Calculated properties

With DFT-r2SCAN, we obtain for BaHg2 [Imma] (on the lattice of BaIn2) (remark: doubtful) a lowest optical phonon at the zone centre (negative if imaginary) of 13.17 cm⁻¹.
Calculations on NbIrCo2 [P4/mmm] (+0.8% biaxial strain parallel to (110)) with N12 yield a density of states within about 0.2 eV of the Fermi level of 0.843 states/eV per atom, a mean Fermi velocity of 3.123 10⁵ m/s, a Drude plasma energy (mean over directions) of 4.691 eV, a resistivity times mean free path, ρλ (mean over directions) of 9.638 10⁻¹⁶ Ω m², an energy relative to the unstrained cell of 2.162 meV/atom and a mean in-plane stress, positive in tension of 4.077 GPa.